When a Sc$_4$PtNi$_2$Au(11$\bar{2}$0) slab (space group R$\bar{3}$m) (9.1 Å film) is calculated with r2SCAN, the density of states within about 0.2 eV of the Fermi level is 0.684 states/eV per atom.